Relaxed structures from a DFT study of interstitial N near the interface of amorphous Al2O3 on amorphous InGaZn4O7

They can include metastable forms and reference structures, such as a clean host or a free molecule. Learned potentials proposed many of the starting structures, and made any amorphous part.

A periodic cell (Al52Ga11In11NO155Zn44, charge +1), relaxed in r2SCAN:
274
Lattice="11 0 0 0 11 0 0 0 25.5228" pbc="T T T"
O 2.185 0.324 0
Al 3.628 1.352 0.06
Zn 3.567 4.387 0.056
Zn 0.561 1.325 0.225
O 5.521 3.889 0.178
O 8.568 7.751 0.178
Al 10.695 4.568 0.361
Zn 2.248 6.981 0.406
Zn 10.522 7.897 0.443
Zn 5.097 8.64 0.399
Ga 6.65 0.502 0.525
O 7.01 9.732 0.59
In 7.572 5.815 0.676
O 3.217 8.849 0.804
Zn 8.62 2.313 1.426
O 2.996 5.595 1.446
O 6.021 7.198 1.439
O 3.951 1.883 1.715
O 10.423 1.561 1.842
O 6.874 1.377 2.128
O 7.76 3.989 2.072
O 0.886 7.603 2.083
In 7.753 8.454 2.131
O 10.856 4.468 2.152
In 5.7 3.201 2.281
Zn 4.465 6.522 2.382
Zn 1.357 5.695 2.586
O 8.712 6.606 2.571
Zn 2.365 8.908 2.643
Zn 10.722 10.898 2.804
O 9.546 9.366 2.962
O 1.675 10.689 3.045
Ga 3.051 0.961 3.064
Zn 0.335 2.774 3.179
O 4.873 4.881 3.326
Zn 10.489 7.68 3.51
In 8.95 4.82 3.641
O 3.805 7.914 3.62
O 6.96 9.596 3.657
O 2.16 2.437 3.823
O 4.409 10.987 3.821
Zn 6.319 0.626 3.852
O 5.466 2.515 4.401
O 1.953 5.469 4.45
Zn 5.261 8.98 4.435
Ga 8.656 10.027 4.609
O 10.2 3.371 4.718
In 3.434 3.853 4.669
O 10.287 0.178 4.794
Zn 5.735 5.776 4.825
O 0.94 8.387 4.82
O 9.964 6.318 5.039
Zn 2.615 7.303 5.065
Zn 1.031 10.338 5.212
O 7.562 5.031 5.266
O 7.675 0.455 5.354
O 6.356 7.407 5.553
Zn 4.321 0.568 5.692
In 0.382 4.833 5.752
O 8.922 8.656 5.819
Zn 9.426 1.605 5.893
Ga 8.128 6.873 5.896
O 4.646 4.691 6.098
O 2.461 0.282 6.17
In 6.448 3.274 6.176
O 5.068 9.788 6.205
In 10.773 7.952 6.564
O 1.847 3.615 6.671
O 3.267 7.749 6.82
Zn 6.66 10.816 6.91
Zn 1.525 1.69 6.989
O 5.42 1.485 7.06
O 8.189 2.493 7.133
Zn 5.356 8.171 7.218
O 0.583 6.178 7.434
O 0.783 9.527 7.408
Zn 2.846 9.63 7.373
O 10.71 1.534 7.567
O 8.727 6.866 7.712
Zn 4.675 5.152 7.979
O 6.238 4.067 8.218
Zn 2.361 6.815 8.206
O 6.784 9.647 8.437
Zn 9.668 2.894 8.514
Ga 1.976 3.87 8.532
O 5.589 6.797 8.522
Zn 4.215 1.205 8.551
Zn 0.029 10.869 8.558
Zn 6.94 2.351 8.764
Zn 7.292 5.661 8.819
O 2.556 2.146 8.882
Zn 10.227 5.737 8.917
O 3.858 10.32 8.906
O 3.119 5.158 9.149
In 8.394 8.508 9.096
O 8.773 4.497 9.335
O 0.39 4.022 9.422
O 9.502 10.182 9.64
O 2.347 7.753 9.834
O 5.629 1.43 9.947
O 8.514 2.073 10.043
Zn 5.706 10.271 10.046
O 10.36 7.213 10.183
O 1.156 10.962 10.175
O 7.545 7.122 10.388
Zn 5.576 7.392 10.359
In 2.843 9.629 10.654
Ga 8.542 0.399 10.777
In 2.068 1.685 10.921
Ga 1 7.332 10.973
Ga 8.378 3.708 11.069
Zn 3.497 5.27 11.202
O 4.76 8.916 11.249
Zn 10.763 9.997 11.312
Ga 5.36 2.478 11.416
O 6.562 3.888 11.411
Zn 0.38 4.401 11.366
O 7.14 10.455 11.369
O 3.616 3.202 11.455
Zn 8.941 6.972 11.739
O 3.4 0.337 11.837
O 9.573 4.95 11.822
O 5.045 6.253 11.879
O 1.594 5.856 11.981
O 1.159 8.85 12.005
O 9.808 0.462 12.096
O 0.755 2.675 12.204
O 9.352 8.7 12.607
Zn 6.417 5.287 12.823
O 8.48 2.656 12.875
Zn 4.743 7.882 12.961
Zn 7.697 9.614 13.001
Ga 10.188 1.974 13.086
O 5.617 1.603 13.154
N 3.635 4.338 13.172
Al 4.087 0.468 13.415
O 7.982 6.236 13.606
Zn 10.963 8.697 13.637
Zn 9.577 5.194 13.777
O 2.973 7.509 13.831
O 2.535 4.415 13.89
Al 1.796 6.182 13.864
Ga 7.202 2.385 14.136
O 0.091 6.778 14.143
O 6.359 8.352 14.105
Zn 1.546 2.464 14.208
Zn 4.544 2.988 14.277
O 4.228 9.936 14.347
O 0.105 1.176 14.422
O 3.199 1.57 14.388
O 10.584 3.744 14.395
O 6.334 4.043 14.435
O 7.208 10.684 14.612
O 1.246 9.611 14.838
Al 2.851 8.869 14.934
Al 7.57 7.311 14.971
Al 5.808 9.765 15.266
Al 0.343 10.95 15.581
O 1.666 5.802 15.741
O 7.864 1.88 15.802
O 9.069 7.752 15.863
Al 8.139 0.159 16.008
O 4.271 5.636 15.98
Al 0.086 6.726 15.958
O 9.702 10.352 15.973
Al 10.821 3.816 16.114
Al 5.921 4.794 16.085
O 1.557 3.193 16.225
O 4.564 3.232 16.226
O 6.726 6.413 16.205
Al 2.922 4.431 16.258
O 5.332 0.144 16.576
O 10.113 5.415 16.606
O 3.17 8.305 16.573
O 6.431 8.913 16.706
O 7.42 4.186 17.027
Al 9.729 8.909 17.001
O 0.886 0.521 17.068
O 0.347 8.144 17.05
Al 4.852 1.75 17.172
O 9.905 2.91 17.256
Al 8.001 2.548 17.535
Al 3.596 6.516 17.455
Al 1.627 1.959 17.554
Al 8.622 5.335 17.607
O 7.75 0.003 17.752
Al 6.464 7.451 17.795
Al 1.918 8.614 17.841
O 3.29 1.505 17.969
O 3.02 4.782 17.97
Al 6.104 10.235 18.003
O 6.196 2.337 18.214
O 5.094 6.487 18.43
O 7.834 6.604 18.556
O 2.471 7.192 18.652
O 9.492 9.408 18.684
O 2.235 10.013 18.824
O 1.125 2.943 18.923
O 8.822 1.896 19.084
Al 10.235 3.067 19.12
O 5.952 8.79 19.071
O 9.207 4.568 19.15
O 5.117 0.133 19.34
Al 8.961 0.132 19.253
Al 3.351 0.303 19.271
Al 2.522 4.188 19.542
Al 5.782 3.093 19.737
O 3.979 3.116 20.101
O 6.492 4.688 20.076
O 1.137 5.298 20.09
Al 5.218 5.913 20.109
O 0.742 8.395 20.134
Al 10.013 8.492 20.087
Al 8.201 5.618 20.192
O 10.691 0.242 20.264
Al 2.035 6.956 20.357
Al 1.194 10.127 20.431
O 9.345 6.986 20.495
O 3.584 5.577 20.645
Al 5.046 8.633 20.592
O 7.772 10.793 20.565
O 2.461 0.397 20.794
Al 6.128 0.341 20.901
O 10.56 3.014 20.951
O 3.315 8.335 20.996
O 5.935 2.069 21.161
O 5.872 7.151 21.2
Al 0.57 4.363 21.445
Al 10.761 1.415 21.683
O 9.542 9.183 21.663
O 5.309 9.974 21.675
Al 4.282 2.629 21.854
O 2.2 3.758 22.036
O 8.379 5.544 22.056
O 1.843 6.639 22.16
Al 9.04 7.29 22.222
Al 8.421 10.474 22.242
O 0.964 10.056 22.365
O 9.246 1.122 22.53
Al 3.297 5.332 22.528
Al 2.366 0.308 22.591
O 3.981 1.138 22.761
O 4.73 4.085 22.816
Al 2.982 8.067 22.774
O 1.087 1.606 22.939
O 6.847 0.318 22.993
O 10.792 4.803 22.983
O 7.639 7.946 23.016
Al 5.985 7.217 23.106
O 4.223 6.825 23.17
O 10.45 7.488 23.3
O 7.559 3.371 23.41
Al 8.962 4.57 23.368
Al 10.63 9.307 23.394
Al 5.077 10.559 23.405
O 3.266 9.845 23.506
Al 7.911 1.653 23.563
Al 0.834 6.349 23.684
Al 1.659 3.252 23.781
O 8.976 9.947 23.911
Al 6.048 4.213 24.015
O 2.285 5.077 24.094
O 5.76 8.865 24.111
O 6.549 5.876 24.222
O 1.952 7.86 24.252
Al 7.709 8.892 24.572
O 3.049 2.731 24.748
Al 2.131 9.572 25.035
O 5.056 0.416 25.095
O 0.415 3.15 25.119
O 9.082 4.718 25.148
O 0.309 9.54 25.103
O 8.027 1.468 25.288
O 0.352 6.136 25.445

A periodic cell (Al52Ga11In11NO155Zn44, charge +2, net moment 1 μB), relaxed in r2SCAN:
274
Lattice="11 0 0 0 11 0 0 0 25.5228" pbc="T T T"
O 2.16 0.348 0.011
Al 3.603 1.379 0.066
Zn 3.559 4.415 0.06
Zn 0.532 1.349 0.213
O 5.517 3.925 0.179
O 8.541 7.762 0.173
Al 10.659 4.597 0.367
Zn 2.225 6.983 0.394
Zn 5.074 8.66 0.392
Ga 6.636 0.514 0.514
Zn 10.495 7.921 0.45
O 6.979 9.741 0.593
In 7.538 5.818 0.664
O 3.194 8.856 0.801
Zn 8.617 2.316 1.427
O 6.004 7.203 1.427
O 2.98 5.61 1.453
O 3.942 1.897 1.723
O 10.413 1.562 1.849
O 6.87 1.377 2.125
O 7.751 3.989 2.073
O 0.872 7.604 2.079
In 7.738 8.449 2.121
O 10.834 4.479 2.16
In 5.694 3.193 2.275
Zn 4.463 6.512 2.376
Zn 1.345 5.702 2.59
O 8.714 6.612 2.581
Zn 2.358 8.886 2.646
Zn 10.721 10.892 2.795
O 9.537 9.361 2.953
Ga 3.051 0.946 3.058
O 1.674 10.674 3.053
Zn 0.342 2.777 3.168
O 4.886 4.872 3.327
Zn 10.474 7.665 3.499
In 8.956 4.815 3.633
O 3.797 7.887 3.625
O 6.952 9.547 3.676
Zn 6.337 0.566 3.808
O 2.156 2.417 3.837
O 4.422 10.949 3.778
O 5.422 2.47 4.417
Zn 5.233 8.965 4.432
O 1.947 5.443 4.451
Ga 8.672 9.99 4.607
O 10.209 3.358 4.722
In 3.442 3.845 4.651
O 10.308 0.14 4.796
Zn 5.749 5.77 4.827
O 0.955 8.354 4.801
O 9.963 6.302 5.06
Zn 2.625 7.263 5.077
Zn 1.078 10.313 5.182
O 7.675 0.417 5.327
O 7.569 5.004 5.266
Zn 4.377 0.615 5.628
O 6.381 7.385 5.585
Zn 9.446 1.581 5.837
In 0.381 4.826 5.765
O 8.944 8.637 5.838
Ga 8.156 6.852 5.917
O 2.52 0.29 6.122
In 6.464 3.251 6.145
O 4.664 4.665 6.089
O 4.992 9.754 6.212
In 10.804 7.953 6.557
O 1.858 3.613 6.682
O 3.312 7.656 6.833
Zn 1.556 1.695 6.878
Zn 6.655 10.735 6.855
O 5.471 1.431 7.068
O 8.217 2.443 7.09
Zn 5.4 8.109 7.23
Zn 2.982 9.6 7.265
O 0.902 9.491 7.359
O 10.77 1.498 7.522
O 0.581 6.178 7.461
O 8.728 6.832 7.749
Zn 4.695 5.098 7.966
O 6.251 3.982 8.211
Zn 2.369 6.796 8.234
Zn 9.726 2.846 8.424
O 6.775 9.537 8.361
Zn 4.236 1.124 8.53
Ga 2 3.82 8.54
Zn 0.143 10.835 8.475
O 5.619 6.724 8.559
Zn 6.952 2.223 8.663
Zn 7.314 5.583 8.76
O 2.633 2.125 8.921
O 3.882 10.241 8.907
Zn 10.278 5.716 8.959
O 3.148 5.112 9.148
O 8.827 4.423 9.213
In 8.319 8.415 9.165
O 0.439 4.004 9.454
O 9.603 10.047 9.534
O 5.721 1.276 9.903
O 2.28 7.68 9.893
O 8.612 1.943 9.993
Zn 5.68 10.12 9.986
O 1.216 10.944 10.14
O 10.351 7.067 10.393
Zn 5.571 7.2 10.433
O 7.555 6.976 10.461
Ga 8.567 0.234 10.595
In 2.869 9.535 10.642
In 2.179 1.654 10.949
Ga 8.434 3.618 10.882
Ga 1.031 7.188 11.107
Zn 3.499 5.088 11.156
O 4.773 8.773 11.24
Zn 10.887 9.964 11.157
O 7.272 10.125 11.152
Ga 5.445 2.345 11.347
O 6.659 3.744 11.315
Zn 0.433 4.282 11.428
O 3.772 3.152 11.601
O 3.394 0.211 11.828
O 9.598 4.705 11.786
Zn 8.952 6.759 11.831
O 4.947 6.074 11.986
O 9.634 0.085 12.134
O 0.653 2.467 12.129
O 1.714 5.696 12.054
O 1.036 8.767 12.054
Zn 6.417 5.106 12.729
O 5.609 1.415 13.029
Ga 10.156 1.63 12.978
Zn 4.828 7.837 13.019
Zn 7.766 9.737 12.961
O 8.534 2.528 13.07
O 9.086 8.301 13.33
Al 4.042 0.485 13.413
O 8.006 5.947 13.497
Zn 9.234 4.491 13.709
Zn 10.981 8.564 13.725
Zn 4.216 3.262 13.795
O 3.047 7.562 13.831
Al 2.049 6.09 13.92
O 6.492 8.502 14.025
Ga 7.077 2.014 14.126
O 3.119 1.7 14.2
Zn 1.439 2.646 14.179
O 6.171 3.779 14.249
O 2.813 4.506 14.295
O 0.433 6.771 14.35
O 4.24 9.994 14.389
O 0.028 1.206 14.474
O 10.814 3.916 14.456
Al 7.914 7.427 14.546
O 7.215 10.88 14.602
O 1.258 9.667 14.809
Al 2.857 8.918 14.944
Al 5.835 9.813 15.249
N 5.233 6.74 15.339
O 6.514 6.349 15.495
Al 0.3 10.931 15.588
O 7.834 1.949 15.878
Al 6.024 4.469 15.929
O 9.64 10.271 15.941
Al 8.163 0.237 16.081
O 4.592 5.745 16.075
O 2.059 6.021 16.142
Al 0.43 6.706 16.111
O 8.832 7.554 16.106
O 4.579 3.294 16.16
Al 10.863 3.863 16.174
Al 2.957 4.357 16.166
O 1.551 3.212 16.291
O 5.359 0.262 16.559
O 3.135 8.421 16.614
O 7.574 4.382 16.816
O 10.357 5.482 16.755
O 6.304 8.957 16.752
Al 9.646 8.841 17.008
O 0.82 0.516 17.087
O 0.323 8.227 17.055
Al 4.841 1.85 17.158
O 9.909 2.95 17.258
Al 8.048 2.722 17.53
Al 8.724 5.582 17.514
Al 3.394 6.547 17.463
Al 1.578 1.956 17.567
O 7.73 0.024 17.786
O 3.266 1.555 17.933
O 3.194 4.749 17.939
Al 1.886 8.732 17.869
Al 6.355 7.712 18.026
Al 6.056 10.384 18.015
O 6.207 2.558 18.151
O 4.958 6.719 18.448
O 7.688 6.668 18.459
O 2.331 7.245 18.665
O 9.456 9.447 18.673
O 1.111 2.977 18.928
O 2.243 10.093 18.883
O 8.799 1.968 19.075
Al 10.215 3.145 19.123
O 9.131 4.648 19.068
O 5.939 9 19.185
Al 8.939 0.194 19.258
O 5.113 0.324 19.332
Al 3.333 0.428 19.309
Al 2.521 4.219 19.491
Al 5.734 3.162 19.736
O 6.417 4.78 20.038
O 3.932 3.125 20.103
O 1.113 5.311 20.071
Al 5.136 6 20.078
Al 9.966 8.564 20.09
Al 8.12 5.652 20.151
O 0.691 8.455 20.168
O 10.659 0.29 20.273
Al 1.963 6.997 20.372
O 9.203 7.079 20.426
Al 1.172 10.184 20.463
O 3.533 5.609 20.634
Al 4.972 8.709 20.647
O 7.757 10.868 20.579
O 2.423 0.484 20.827
Al 6.12 0.428 20.93
O 10.525 3.069 20.946
O 3.253 8.382 21.013
O 5.914 2.159 21.174
O 5.814 7.218 21.186
Al 0.575 4.387 21.448
Al 10.73 1.468 21.689
O 9.506 9.226 21.673
O 5.235 10.078 21.671
Al 4.229 2.68 21.867
O 8.379 5.565 22.012
O 2.192 3.783 22.06
O 1.8 6.656 22.162
Al 8.993 7.324 22.19
Al 8.398 10.527 22.25
O 0.931 10.106 22.382
O 9.225 1.168 22.546
Al 3.265 5.367 22.535
Al 2.329 0.363 22.622
O 3.946 1.194 22.794
O 4.697 4.133 22.822
Al 2.934 8.105 22.788
O 6.814 0.373 22.982
O 1.044 1.657 22.961
O 10.78 4.824 22.984
O 7.603 7.965 23.008
Al 5.946 7.252 23.104
O 4.183 6.867 23.166
Al 8.944 4.605 23.349
O 10.409 7.511 23.272
O 7.535 3.414 23.402
Al 10.592 9.334 23.396
Al 5.035 10.611 23.413
O 3.229 9.882 23.519
Al 7.884 1.7 23.564
Al 0.789 6.375 23.685
Al 1.627 3.296 23.804
O 8.936 9.977 23.916
Al 6.024 4.247 24.006
O 2.26 5.118 24.109
O 5.729 8.905 24.097
O 6.518 5.91 24.205
O 1.905 7.889 24.253
Al 7.68 8.905 24.567
O 3.014 2.766 24.774
Al 2.098 9.595 25.048
O 5.034 0.446 25.103
O 0.382 3.182 25.137
O 9.054 4.747 25.135
O 0.271 9.566 25.109
O 8.001 1.498 25.286
O 0.313 6.163 25.444

A periodic cell (Al52Ga11In11NO155Zn44, charge +2, net moment 1 μB), relaxed in r2SCAN:
274
Lattice="11 0 0 0 11 0 0 0 25.5228" pbc="T T T"
O 2.188 0.312 0.035
Al 3.628 1.345 0.067
Zn 3.572 4.381 0.053
Zn 0.559 1.315 0.206
O 5.519 3.877 0.177
O 8.573 7.755 0.191
Al 10.698 4.566 0.368
Zn 2.276 6.957 0.379
Zn 10.533 7.893 0.432
Zn 5.103 8.644 0.396
Ga 6.656 0.505 0.517
O 7.013 9.734 0.597
In 7.575 5.824 0.665
O 3.222 8.833 0.805
Zn 8.621 2.321 1.413
O 3.001 5.589 1.453
O 6.029 7.206 1.458
O 3.959 1.87 1.727
O 10.422 1.561 1.838
O 6.882 1.376 2.124
O 7.757 4.001 2.064
O 0.881 7.607 2.094
In 7.758 8.465 2.132
O 10.85 4.472 2.165
In 5.704 3.199 2.269
Zn 4.471 6.513 2.38
Zn 1.355 5.706 2.576
O 8.719 6.626 2.598
Zn 2.37 8.892 2.626
Zn 10.719 10.897 2.774
O 9.55 9.37 2.975
Ga 3.049 0.953 3.063
O 1.674 10.673 3.063
Zn 0.32 2.771 3.176
O 4.864 4.87 3.339
Zn 10.478 7.664 3.503
In 8.934 4.822 3.638
O 3.812 7.907 3.628
O 6.97 9.623 3.674
Zn 6.319 0.625 3.842
O 2.146 2.422 3.829
O 4.403 10.978 3.843
O 5.498 2.489 4.382
Zn 5.275 8.958 4.425
O 1.942 5.487 4.453
Ga 8.676 10.028 4.611
O 10.173 3.362 4.723
In 3.399 3.862 4.651
O 10.295 0.187 4.789
Zn 5.713 5.774 4.838
O 0.935 8.382 4.841
O 9.941 6.323 5.057
Zn 2.617 7.321 5.074
Zn 1.055 10.339 5.149
O 7.541 5.032 5.265
O 7.708 0.471 5.375
O 6.327 7.402 5.585
Zn 4.312 0.54 5.709
In 0.359 4.841 5.737
O 8.899 8.663 5.832
Zn 9.424 1.601 5.891
Ga 8.11 6.873 5.904
In 6.438 3.26 6.142
O 4.632 4.65 6.093
O 2.452 0.25 6.177
O 5.123 9.788 6.189
O 1.816 3.611 6.639
In 10.751 7.963 6.566
O 3.296 7.788 6.835
Zn 6.685 10.808 6.92
Zn 1.514 1.679 6.964
O 5.428 1.464 7.054
O 8.173 2.487 7.137
Zn 5.361 8.212 7.264
O 0.572 6.184 7.428
Zn 2.753 9.631 7.43
O 10.684 1.542 7.534
O 0.742 9.521 7.454
O 8.685 6.861 7.721
Zn 4.656 5.113 7.966
O 6.248 4.065 8.194
Zn 2.354 6.809 8.182
O 6.736 9.55 8.415
Zn 9.686 2.895 8.536
Ga 1.954 3.859 8.496
O 5.554 6.763 8.508
Zn 4.218 1.202 8.556
Zn 10.994 10.892 8.566
O 2.543 2.133 8.812
Zn 6.945 2.348 8.757
Zn 7.279 5.662 8.815
Zn 10.207 5.738 8.888
O 3.857 10.308 8.904
O 3.089 5.157 9.109
In 8.408 8.487 9.155
O 8.761 4.5 9.315
O 0.374 4.008 9.408
O 9.457 10.223 9.641
O 2.263 7.795 9.778
O 5.654 1.42 9.927
O 8.505 2.087 10.041
Zn 5.68 10.238 10.041
O 10.264 7.252 10.125
O 1.152 0.023 10.162
O 7.478 7.088 10.399
Zn 5.507 7.313 10.371
In 2.809 9.627 10.655
Ga 8.504 0.425 10.806
In 2.12 1.733 10.898
Ga 0.908 7.375 10.907
Ga 8.357 3.726 11.065
Zn 3.431 5.151 11.182
O 4.734 8.871 11.224
Zn 10.761 10.101 11.309
O 7.111 10.434 11.35
Ga 5.344 2.501 11.383
O 3.641 3.204 11.369
O 6.543 3.92 11.368
Zn 0.359 4.384 11.361
O 3.419 0.324 11.798
O 9.561 4.969 11.796
Zn 8.88 6.975 11.76
O 1.515 5.896 11.922
O 4.919 6.193 11.901
O 1.094 8.879 11.956
O 9.774 0.516 12.12
O 0.789 2.68 12.222
O 9.303 8.716 12.579
Zn 6.353 5.267 12.824
O 8.445 2.689 12.854
Zn 4.717 7.886 12.973
Zn 7.654 9.605 13.005
O 5.613 1.6 13.123
Ga 10.174 2.047 13.114
Al 4.132 0.418 13.362
N 3.205 5.025 13.523
O 7.933 6.21 13.594
Zn 10.909 8.78 13.619
Zn 9.564 5.223 13.756
Al 1.767 6.361 13.775
O 2.906 7.693 13.753
Ga 7.196 2.401 14.132
O 0.038 6.856 14.082
O 6.344 8.332 14.101
Zn 1.591 2.343 14.177
O 3.029 3.992 14.223
O 10.524 3.734 14.348
O 4.263 9.927 14.338
O 0.065 1.196 14.442
O 3.213 1.415 14.419
O 6.208 4.012 14.41
Zn 4.588 2.764 14.484
O 7.191 10.673 14.609
O 1.21 9.662 14.825
Al 2.83 8.961 14.946
Al 7.547 7.29 14.973
Al 5.807 9.751 15.285
O 1.624 5.784 15.569
Al 0.304 10.969 15.603
O 7.856 1.876 15.789
O 9.066 7.728 15.845
Al 0.05 6.733 15.897
Al 8.121 0.152 16.009
O 4.265 5.651 16.008
O 9.68 10.334 15.969
Al 10.813 3.79 16.065
Al 5.895 4.768 16.119
O 1.548 3.179 16.188
Al 2.875 4.477 16.197
O 6.714 6.389 16.205
O 4.654 3.221 16.356
O 5.349 0.131 16.599
O 10.12 5.399 16.561
O 3.147 8.325 16.556
O 6.454 8.891 16.71
O 7.431 4.17 17.009
O 0.341 8.122 17.026
Al 9.717 8.887 16.997
O 0.867 0.531 17.083
O 9.905 2.908 17.234
Al 4.901 1.722 17.278
Al 1.64 1.963 17.539
Al 8.023 2.54 17.542
Al 3.619 6.508 17.485
Al 8.642 5.314 17.591
Al 6.477 7.425 17.8
Al 1.904 8.604 17.834
O 7.757 10.995 17.756
O 2.945 4.81 17.922
O 3.291 1.487 17.977
Al 6.121 10.212 18.015
O 6.262 2.314 18.284
O 5.115 6.452 18.448
O 7.86 6.59 18.539
O 2.493 7.206 18.659
O 9.495 9.393 18.681
O 2.215 10.003 18.823
O 1.138 2.947 18.905
O 8.865 1.88 19.076
Al 10.26 3.058 19.108
O 9.226 4.555 19.137
O 5.947 8.769 19.073
O 5.113 0.128 19.33
Al 8.974 0.121 19.254
Al 3.339 0.28 19.27
Al 2.521 4.193 19.506
Al 5.809 3.104 19.774
O 3.992 3.143 20.078
O 6.52 4.695 20.102
O 1.152 5.29 20.097
Al 5.235 5.91 20.138
O 0.742 8.379 20.139
Al 10.014 8.484 20.089
Al 8.226 5.603 20.187
O 10.692 0.221 20.274
Al 2.045 6.954 20.364
Al 1.193 10.112 20.436
O 9.345 6.98 20.497
O 3.591 5.587 20.648
Al 5.045 8.633 20.602
O 7.769 10.795 20.561
O 2.459 0.389 20.796
Al 6.124 0.347 20.895
O 10.585 3.002 20.942
O 3.313 8.34 21.004
O 5.91 2.067 21.186
O 5.875 7.158 21.219
Al 0.596 4.343 21.446
Al 10.761 1.406 21.682
O 9.537 9.174 21.665
O 5.303 9.984 21.672
Al 4.236 2.644 21.852
O 2.232 3.732 22.048
O 8.401 5.532 22.06
O 1.848 6.631 22.165
Al 9.041 7.281 22.226
Al 8.42 10.473 22.239
O 0.969 10.042 22.369
O 9.243 1.121 22.525
Al 3.306 5.337 22.534
Al 2.364 0.303 22.593
O 3.965 1.145 22.77
O 4.733 4.091 22.817
Al 2.98 8.071 22.779
O 6.848 0.313 22.999
O 1.08 1.596 22.952
O 10.817 4.779 22.989
O 7.645 7.93 23.033
Al 5.985 7.22 23.118
O 4.222 6.832 23.184
O 10.45 7.479 23.307
O 7.566 3.37 23.414
Al 8.98 4.556 23.368
Al 10.63 9.301 23.393
Al 5.076 10.568 23.403
O 3.267 9.847 23.516
Al 7.911 1.651 23.558
Al 0.835 6.341 23.683
Al 1.656 3.247 23.79
O 8.979 9.946 23.911
Al 6.052 4.208 24.012
O 2.292 5.075 24.101
O 5.766 8.87 24.113
O 6.54 5.874 24.235
O 1.947 7.861 24.254
Al 7.713 8.893 24.572
O 3.038 2.725 24.766
Al 2.132 9.568 25.04
O 5.058 0.416 25.099
O 0.412 3.147 25.131
O 9.089 4.722 25.149
O 0.308 9.543 25.107
O 8.035 1.467 25.285
O 0.362 6.131 25.453
